Computed values

Task: estimate the r2SCAN+rVV10 and r2SCAN result for tetragonal ZnGaAlTe4 (space group I-4).
Answer: hole effective mass including the polaron correction 0.65 m_e

Task: estimate the r2SCAN+rVV10 and r2SCAN result for In7AlSb8 (space group F-43m).
Answer: hole effective mass including the polaron correction 0.35 m_e

Q: What does r2SCAN+rVV10 and r2SCAN give for monoclinic ZrMo2O8 (space group C2/m)?
A: The hole effective mass including the polaron correction is 9.0 m_e.

Q: What does r2SCAN give for tetragonal Cd3BeS4 (space group I-42m)?
A: The hole effective mass including the polaron correction is 1.0 m_e.

Task: estimate the r2SCAN result for chalcopyrite ZnSiAs2 (space group I-42d).
Answer: hole effective mass including the polaron correction 0.30 m_e

Task: estimate the r2SCAN result for tetragonal MgTiNi2Bi2 (space group I-42d).
Answer: hole effective mass including the polaron correction 0.69 m_e

Task: estimate the r2SCAN+rVV10 and r2SCAN result for AgZn2AlTe4 (space group I-42m).
Answer: hole effective mass including the polaron correction 0.51 m_e

Task: estimate the r2SCAN result for triclinic AgZn3InS5 (space group P1).
Answer: hole effective mass including the polaron correction 1.4 m_e